Crystal	Space group	System	Method	Remark	Result
4H-SiC	-	nitrogen at an interstitial site paired with silicon-site titanium (N(i)–Ti(Si)), 4H polytype, charge -1, Cs symmetry, local vibrational mode: the highest of 4, an asymmetric C-N-Si stretch	r²SCAN	-	harmonic wavenumber shift Δν for ¹⁵N-for-¹⁴N substitution at the defect's nitrogen atom -29.6 cm-1; isotopic shift Δω in the harmonic approximation (¹³C relative to ¹²C at a site 1.38 Å from the N of the defect) -17.2 cm-1
diamond cubic Si	Fd-3m, cubic	oxygen at an interstitial site paired with a substitutional indium impurity (O(i)–In(Si)), charge 0, Cs symmetry, local vibrational mode: the highest of 2, an asymmetric Si-O-Si stretch	r²SCAN	-	harmonic wavenumber shift Δν on substituting ¹⁸O for ¹⁶O at the defect's oxygen site -48.3 cm-1
wurtzite GaN	P63mc	interstitial N next to interstitial N, charge +2, Cs symmetry, local vibrational mode: the 2nd highest of 8 found about its light atoms, shared by the defect's N and N	r²SCAN	the defect has a further local mode, which wasn't calculated	harmonic wavenumber shift Δν for double ¹⁵N-for-¹⁴N substitution of the defect's two nitrogen atoms -36.2 cm-1; Δω_harm (¹⁴N → ¹⁵N, one N at 1.34 Å from the defect N) -6.5 cm-1
low quartz (SiO2)	-	copper at an interstitial site paired with silicon-site boron (Cu(i)–B(Si)), charge 0, C1 symmetry, local vibrational mode: the 2nd highest of 4, in a phonon gap	r²SCAN	its lab check passed, but had no case like this	harmonic vibrational frequency shift on substituting ¹⁰B for the defect's ¹¹B 17.1 cm-1
monoclinic HfO2	P2_1/c, monoclinic	hafnium-site indium paired with oxygen-site carbon (In(Hf)–C(O)), charge +3, at a 3-fold site of O, C1 symmetry, local vibrational mode: the 3rd highest of 3	r²SCAN	its lab check passed, but had no case like this; the structure may be metastable in r2SCAN	change in harmonic wavenumber when the defect's carbon-12 atom is replaced by carbon-13 -17.6 cm-1